First-principles data

Nb2N (space group R-3m); HISS; density of states within about 0.2 eV of the Fermi level 0.471 states/eV per atom; mean Fermi velocity 5.268 10⁵ m/s